First-principles data

| Formula | Case | Theory | Remark | ETS(covered) − ETS(clean), both relative to the gas phase [eV] |
|---|---|---|---|---|
| the reaction Ru(PF3)* → Ru* + PF3* on Ru(0001) precovered with 9.8 O per nm² | 1.02 nm² cell | RPBE//rev-vdW-DF2 | the barrier may be too high, as the path starts above the reactants' lowest state; the saddle has no imaginary mode on a rigid slab; the clean surface's value is doubtful | 1.91 |
| H-H bond scission in adsorbed H2 to give 2 H* on Mo(321) precovered by 10.8 F nm⁻² | slab area 1.11 × 10⁻¹⁴ cm² per cell | r²SCAN+rVV10//rev-vdW-DF2 | the same calculation in rev-vdW-DF2 missed its lab check on clean surfaces' barriers; it binds differently on the clean surface | 0.81 |